Simulation summary

When HfTi3CN (Amm2) is calculated with vdW-DF, the average volume per atom is 14.0 A^3/atom.